compound & space group & system & method & calculated gap between filled and empty levels [eV] \\
\hline
trigonal ordered Sn$_{0.8}$Ge$_{0.2}$S$_{0.8}$Se$_{1.2}$ & P3m1, no. 156 & Bi$_{Sn}$ center (site 2 of 4), 1 of 12 replaced & rVV10 & 0.000 \\